Calculated properties

1. NaCa3RhO6 in R-3c, No. 167: r2SCAN shifted to the HSE06 gap direct absorption at 589 nm 11 per μm
2. Li2Mn2Br7 in C2/m: r2SCAN+U+rVV10 shifted to the HSE06 gap direct absorption at 589 nm 12 per μm
3. C44H24N4 in P-1, No. 2: r2SCAN+rVV10 shifted to the HSE06 gap direct absorption at 589 nm 16 per μm
4. WMo3Se2S6 in P-6m2, No. 187: r2SCAN+rVV10 shifted to the HSE06 gap direct absorption at 589 nm 7.3 per μm
5. KLiPa2S5 in I4/mcm, No. 140: r2SCAN shifted to the HSE06 gap direct absorption at 589 nm 9.1 per μm
6. VMoO5 in Cm: r2SCAN+U+rVV10 shifted to the HSE06 gap direct absorption at 589 nm 12 per μm, efficiency of an ideal solar cell 0.5 μm thick by direct absorption 26.4 %
7. CsTlRhF6 in P312, No. 149: r2SCAN shifted to the HSE06 gap direct absorption at 589 nm 1.9 per μm, efficiency of an ideal solar cell 0.5 μm thick by direct absorption 8.0 %
8. AcGeIrO6 in P-31c, No. 163: r2SCAN shifted to the HSE06 gap direct absorption at 589 nm 11 per μm
9. Ti2O2F3 in Cc: r2SCAN+U shifted to the HSE06 gap direct absorption at 589 nm 11 per μm, efficiency of an ideal solar cell 0.5 μm thick by direct absorption 25.3 %
10. FeV2O5 in Cmcm, No. 63: r2SCAN+U shifted to the HSE06 gap direct absorption at 589 nm 12 per μm
11. NbMo2O6 in P4_2nm, No. 102: r2SCAN+U shifted to the HSE06 gap direct absorption at 589 nm 7.7 per μm
12. iridium tetrafluoride in P2_1/c, No. 14: r2SCAN+rVV10 shifted to the HSE06 gap direct absorption at 589 nm 33 per μm
13. Sr3MgIrO6 in R-3c, No. 167: r2SCAN shifted to the HSE06 gap direct absorption at 589 nm 23 per μm
14. Sr2AgN in R3m: r2SCAN+rVV10 shifted to the HSE06 gap direct absorption at 589 nm 32 per μm
15. Nb2S2IBr in Imm2, No. 44: r2SCAN+rVV10 shifted to the HSE06 gap direct absorption at 589 nm 25 per μm
16. CsNa2Cu3P2 in R-3m, No. 166: r2SCAN shifted to the HSE06 gap direct absorption at 589 nm 15 per μm